According to r²SCAN with spin–orbit coupling, electrons in the conduction band of monoclinic AgSc(CO$_{3}$)$_{2}$ (#15) has a thermopower at 900 K for a doping level of 1e+18 cm⁻³ of -787 μV K⁻¹, a thermopower at 900 K for a doping level of 1e+19 cm⁻³ of -588 μV K⁻¹, a thermopower at 900 K for a doping level of 1e+20 cm⁻³ of -390 μV K⁻¹ and a thermopower at 900 K for a doping level of 1e+21 cm⁻³ of -195 μV K⁻¹.
At the HSE06 with spin–orbit coupling level, p-type conduction in tetragonal LiBeAs (#129) shows a thermopower at 900 K for a doping level of 1e+18 cm⁻³ of 663 μV K⁻¹, a thermopower at 900 K for a doping level of 1e+19 cm⁻³ of 465 μV K⁻¹, a thermopower at 900 K for a doping level of 1e+20 cm⁻³ of 271 μV K⁻¹ and a thermopower at 900 K for a doping level of 1e+21 cm⁻³ of 104 μV K⁻¹.
At the r²SCAN with spin–orbit coupling level, holes in C4H12F2Ga2N2O8P2 (P-1) (remark: The holes are so heavy that they may hop rather than move in bands, which the calculation assumes) shows a thermopower at 900 K for a doping level of 1e+18 cm⁻³ of 832 μV K⁻¹, a thermopower at 900 K for a doping level of 1e+19 cm⁻³ of 633 μV K⁻¹, a thermopower at 900 K for a doping level of 1e+20 cm⁻³ of 435 μV K⁻¹ and a thermopower at 900 K for a doping level of 1e+21 cm⁻³ of 235 μV K⁻¹.
According to HSE06 with spin–orbit coupling, electrons in vacancy-ordered double perovskite Cs2PdI6 has a thermopower at 900 K for a doping level of 1e+18 cm⁻³ of -161 μV K⁻¹, a thermopower at 900 K for a doping level of 1e+19 cm⁻³ of -210 μV K⁻¹, a thermopower at 900 K for a doping level of 1e+20 cm⁻³ of -201 μV K⁻¹ and a thermopower at 900 K for a doping level of 1e+21 cm⁻³ of -57 μV K⁻¹.
At the HSE06 with spin–orbit coupling level, electrons in the conduction band of triclinic Ba$_{2}$Se$_{3}$S (#1) shows a thermopower at 900 K for a doping level of 1e+18 cm⁻³ of -687 μV K⁻¹, a thermopower at 900 K for a doping level of 1e+19 cm⁻³ of -489 μV K⁻¹, a thermopower at 900 K for a doping level of 1e+20 cm⁻³ of -290 μV K⁻¹ and a thermopower at 900 K for a doping level of 1e+21 cm⁻³ of -95 μV K⁻¹.
According to r²SCAN with spin–orbit coupling, holes in ilmenite NaSbO3 (R-3) (remark: The holes are so heavy that they may hop rather than move in bands, which the calculation assumes) has a thermopower at 900 K for a doping level of 1e+18 cm⁻³ of 941 μV K⁻¹, a thermopower at 900 K for a doping level of 1e+19 cm⁻³ of 742 μV K⁻¹, a thermopower at 900 K for a doping level of 1e+20 cm⁻³ of 544 μV K⁻¹ and a thermopower at 900 K for a doping level of 1e+21 cm⁻³ of 347 μV K⁻¹.
At the r²SCAN with spin–orbit coupling level, holes in LaBiO2Te (I4mm) (remark: The undoped crystal's own electrons and holes change the coefficient by 10 μV/K or more up to 10¹⁸ per cm³ at 600 K and up to 10¹⁹ at 900 K, and the second set's often at heavier doping and lower temperature too. Those values hang on the gap, and on giving electrons and holes the same relaxation time. r2SCAN usually makes a gap too narrow. HSE06 gives these bands a gap of 1.01 eV) shows a thermopower at 900 K for a doping level of 1e+18 cm⁻³ of 125 μV K⁻¹, a thermopower at 900 K for a doping level of 1e+19 cm⁻³ of 538 μV K⁻¹, a thermopower at 900 K for a doping level of 1e+20 cm⁻³ of 386 μV K⁻¹ and a thermopower at 900 K for a doping level of 1e+21 cm⁻³ of 188 μV K⁻¹.
At the r²SCAN with spin–orbit coupling level, p-type conduction in monoclinic Ag$_{2}$IF·H$_{2}$O (#4) shows a thermopower at 900 K for a doping level of 1e+18 cm⁻³ of 692 μV K⁻¹, a thermopower at 900 K for a doping level of 1e+19 cm⁻³ of 494 μV K⁻¹, a thermopower at 900 K for a doping level of 1e+20 cm⁻³ of 299 μV K⁻¹ and a thermopower at 900 K for a doping level of 1e+21 cm⁻³ of 126 μV K⁻¹.
At the r²SCAN with spin–orbit coupling level, electrons in the conduction band of hexagonal LiBaSb (#194) (remark: The undoped crystal's own electrons and holes change the coefficient by 10 μV/K or more up to 10¹⁸ per cm³ at 900 K, and the second set's often at heavier doping and lower temperature too. Those values hang on the gap, and on giving electrons and holes the same relaxation time. r2SCAN usually makes a gap too narrow. HSE06 gives these bands a gap of 1.04 eV) shows a thermopower at 900 K for a doping level of 1e+18 cm⁻³ of -529 μV K⁻¹, a thermopower at 900 K for a doping level of 1e+19 cm⁻³ of -470 μV K⁻¹, a thermopower at 900 K for a doping level of 1e+20 cm⁻³ of -279 μV K⁻¹ and a thermopower at 900 K for a doping level of 1e+21 cm⁻³ of -120 μV K⁻¹.
At the HSE06 with spin–orbit coupling level, electrons in the conduction band of beta-BiB$_{3}$O$_{6}$ (remark: The electrons are so heavy that they may hop rather than move in bands, which the calculation assumes) shows a thermopower at 900 K for a doping level of 1e+18 cm⁻³ of -792 μV K⁻¹, a thermopower at 900 K for a doping level of 1e+19 cm⁻³ of -594 μV K⁻¹, a thermopower at 900 K for a doping level of 1e+20 cm⁻³ of -395 μV K⁻¹ and a thermopower at 900 K for a doping level of 1e+21 cm⁻³ of -190 μV K⁻¹.
At the HSE06 with spin–orbit coupling level, holes in Sr3SnTe4 (P4/mmm) shows a thermopower at 900 K for a doping level of 1e+18 cm⁻³ of 537 μV K⁻¹, a thermopower at 900 K for a doping level of 1e+19 cm⁻³ of 348 μV K⁻¹, a thermopower at 900 K for a doping level of 1e+20 cm⁻³ of 173 μV K⁻¹ and a thermopower at 900 K for a doping level of 1e+21 cm⁻³ of 83 μV K⁻¹.
At the r²SCAN with spin–orbit coupling level, electrons in Cu2HgSiSe2S2 (C2) (remark: The undoped crystal's own electrons and holes change the coefficient by 10 μV/K or more up to 10¹⁸ per cm³ at 600 K and up to 10¹⁹ at 900 K, and the second set's often at heavier doping and lower temperature too. Those values hang on the gap, and on giving electrons and holes the same relaxation time. r2SCAN usually makes a gap too narrow. HSE06 gives these bands a gap of 1.19 eV) shows a thermopower at 900 K for a doping level of 1e+18 cm⁻³ of -196 μV K⁻¹, a thermopower at 900 K for a doping level of 1e+19 cm⁻³ of -220 μV K⁻¹ and a thermopower at 900 K for a doping level of 1e+20 cm⁻³ of -143 μV K⁻¹.